Simulation summary

* Zr2PdAl [P4/mmm], Hf-for-Zr substitution, 1 out of 16: r²SCAN unit cell dimension a 3.035 Å, unit-cell parameter c 8.049 Å, mean dopant–neighbour distance over the 12 closest atoms 2.962 Å, change in average atomic volume -0.156 %
* rutile GeO2 [P42/mnm], Ta-for-Ge substitution, 1 out of 8: GGA-PBEsol energy of substitution -2.1 eV
* Na2HgF4 [C2/m], (010) surface, 5.1 Å film: PET-MAD-S 1.6 (machine-learned potential) surface energy σ 0.5 J/m2
* ordered In0.2Al0.8N(100) [I-4], thickness t = 10.6 Å: HSE CBM depth below vacuum 4.6 eV
* Rb2LaBiS4 [P2/m], neutral Bi on the La site, 32-atom host supercell, chemical potentials taken from the elemental phases: WC (remark: doubtful: it includes the strain energy of another functional's geometry) formation enthalpy 4.4 eV
* MgHf4In5(101) [P4/mmm], thickness t = 12.2 Å: HISS workfunction 3.7 eV
* Ba2SrZn2Ga2 [R-3m]: r²SCAN unit cell dimension a 4.511 Å, unit-cell parameter c 40.40 Å
* La2IrGe, (100) film, roughly 11 angstroms thick, using the ordered phase's crystallographic axes: vdW-DF3-opt2 average DOS within approximately ±0.2 eV of the Fermi level 0.825 states/eV per atom
* TaCu5, (101) film, thickness ≈ 10 Å, indexed as {301} in the underlying tetragonal cell, Pt substituted for the outermost Cu: HSE average DOS within approximately ±0.2 eV of the Fermi level 0.337 states/eV per atom
* LaBiO2IBr [Imm2]: vdW-DF-C09 (remark: doubtful: it includes the strain energy of another functional's geometry) formation energy from the elements -2.3 eV/atom
* SiO2 [Cmc21], F-for-O substitution (site 2 of 5), 1 out of 16: r2SCAN+D3(BJ)-ATM total spin magnetic moment of the cell 1 μB, maximum local spin moment 0.080 μB
* Mg5Zr4(110) [I4/mmm], thickness t = 13.9 Å: r²SCAN average DOS within approximately ±0.2 eV of the Fermi level 1.126 states/eV per atom